Calculated properties

At the PBEsol level, TiNbNi8Ga2 (space group P-1) shows a volume of 11.8 Å³/atom.
At the HSE06 level, CsRbTe (space group P4/nmm) shows a computed band gap of 2.60 eV.
At the HSE06 level, barium hexafluoroplumbate (space group R-3m) shows a formation energy of -2.80 eV/atom.
According to PBEsol, BeMgSi2P4 (space group I-4) has an elastic Debye temperature of 549.5 K.